Computed values

[PBEsol] In2TeSe, Br substituting for Te in a sheet, 1 in 9: cell parameter a = 4.152 Å, vertical distance between the top and bottom atoms = 5.520 Å, mean distance between the dopant and its 3 nearest neighbours = 2.826 Å, relative variation of the area per atom = 0.226 %
[PBE] MgCdZn4O6 (P3m1): cell parameter a = 3.331 Å, lattice parameter c = 16.32 Å
[r2SCAN] monoclinic Te5Se (C2), Sb substitutional on Se, substitution level 1/6: cell parameter a = 13.98 Å, cell parameter along the b axis = 4.638 Å, lattice parameter c = 7.870 Å, mean distance between the dopant and its 2 nearest neighbours = 2.862 Å, change in cell volume per atom = -0.938 %
[r2SCAN] rhombohedral Sn4As3 (R-3m), Sb substitutional on As (site 1 of 2), substitution level 1/12: cell parameter a = 4.135 Å, lattice parameter c = 36.52 Å, mean distance between the dopant and its 6 nearest neighbours = 3.016 Å, change in cell volume per atom = 1.477 %